Within PET-MAD-S 1.6 (machine-learned potential), Hg4Mg2SeTe5 in No. 8 is found to have a volume per atom of 33.8 A^3/atom.

Within WC, Na2ZnSnSe4 in I-42m (at 1 GPa) is found to have a volume per atom of 22.6 A^3/atom.

Cu3Al5 in No. 12 was studied in optB88-vdW, where its electronic density of states near the Fermi level (within about 0.2 eV) equals 0.318 states/eV per atom.

Within PET-MAD-S 1.6 (machine-learned potential), Ti3ZrNb2GeSi2 in No. 38 is found to have a K_0 of 148 GPa.